First-principles data

K2P in R-3m | r²SCAN+rVV10 | calculated energy gap 0.36 eV
Cu2P7 in C2/m | an optimally tuned hybrid with spin-orbit coupling | calculated energy gap 1.21 eV